At the r2SCAN+rVV10 level, MoCuAsS (R3m) shows an enthalpy of formation of -0.41 eV atom⁻¹. At the r2SCAN+rVV10 level, Ni<sub>3</sub>Ga<sub>2</sub>Sb<sub>4</sub> (No. 139) shows an enthalpy of formation of 0.15 eV atom⁻¹. According to r2SCAN+rVV10, GeW2S6 (P-3m1) has an enthalpy of formation of -0.67 eV atom⁻¹. At the r2SCAN+rVV10 level, In2WO5(O2) (Pna21) (no spin) shows an enthalpy of formation of -1.72 eV atom⁻¹.